- Si(110):H (1 H per top Si), etch step Cl2(g) → Cl (on a further Si) + Cl (on the site's own Si and its neighbour H), with the surface's Si-H (the named bond) parted (the first reaction of Cl2 near the Si-H end group's bond of (*Si)(*SiH)2SiH), 1.25 nm² supercell: transition-state theory on rev-vdW-DF2//r2SCAN+rVV10 (remark: r2SCAN+rVV10 missed its lab check on barriers; a lower path may exist; another bond may react more easily) log10 reaction rate (s⁻¹ per free site, from gas, 1 Torr, 25 °C) 2.7, log10 reaction rate (s⁻¹ per free site, from gas, 1 Torr, 250 °C) 2.8, log10 reaction rate (s⁻¹ per free site, from gas, 1 Torr, 600 °C) 3.1, log10 of the elementary-step rate constant in s⁻¹ from the adsorbed state at T = 25 °C 8.9, log10 of the elementary-step rate constant in s⁻¹ from the adsorbed state at T = 250 °C 10.4